Nb$_{3}$HfC$_{4}$ [#65], Ti replacing Nb (site 1 of 2), 1 in 12
functional: r2SCAN
substitution energy: -0.7 eV

BiRu$_{2}$Ba$_{3}$O$_{9}$ [#164], N replacing O (next to 1 Ru), 1 in 18
functional: r2SCAN
substitution energy: 3.6 eV

InScYN$_{3}$ [#10], C replacing N (next to 3 In, 1 Sc and 2 Y), 1 in 12
functional: TM
remark: doubtful: it includes the strain energy of another functional's geometry
substitution energy: 3.4 eV

Ti3WAl2C2 [P3m1], Zr substituting for Ti (site 2 of 3), 1 in 12
functional: r2SCAN+SOC
substitution energy: 0.5 eV

LaIrAl6 [P4/mmm], Y substituting for La, 1 in 4
functional: PBEsol
substitution energy: 0.5 eV

SrMoN3 [P1], As substituting for N (site 4 of 6), 1 in 18
functional: PBEsol
substitution energy: 2.5 eV

Ir$_{7}$Mo [#225], Ag replacing Ir (next to 12 Ir), 1 in 28
functional: MACE-MPA-0 (machine-learned potential)
substitution energy: 1.4 eV

Co$_{3}$Cr [#123], Zn replacing Co (next to 8 Co and 4 Cr), 1 in 24
functional: r2SCAN
remark: doubtful
substitution energy: -0.4 eV